DFT results

compound	theory	remark	net adsorbate charge (Bader partitioning of the electron density) [e]	work-function difference between the surface with and without the adsorbate, one adsorbate per 1.02 nm² [eV]	highest unscaled harmonic adsorbate frequency ω_max [1/cm]
SiHF_ads on ruthenium (0001)	rev-vdW-DF2	a bond is so stretched that an adsorbate may be little more than its pieces; some starts fell apart, so it may be short-lived	0.27	0.15	1770